Calculated properties

Y2CrN (R-3m) (+1.5% isotropic strain within the (0001) plane) was studied in HSE12s, where its net spin moment equals 0.83 μB/atom.